Formula  Space group  System  Theory  Remark  Result
sapphire (Al₂O₃)  -  niobium incorporated on the aluminum sublattice (NbAl), net spin 0 μB at charge +2 and 1 μB at charge +1  DD-r2SCAN  such barriers missed their lab check, and real ones can be far lower  Eb,p (classical, CC diagram, q = +1 before capture) 2.21 eV; Marcus barrier for valence-band hole capture by the +1 charge state 1.84 eV
ordered Hf₀.₅Zr₀.₅O₂  Pc  hydrogen interstitial complexed with tungsten incorporated on the hafnium sublattice (Hᵢ–W_{Hf}), net spin 2 μB at charge -1 and 1 μB at charge -2, in a metastable form at charge -1  r2SCAN  such barriers missed their lab check, and real ones can be far lower  classical e⁻ capture barrier (CCD curve crossing, q_initial = -1) 0.03 eV; Marcus barrier for electron capture in charge state -1 0.02 eV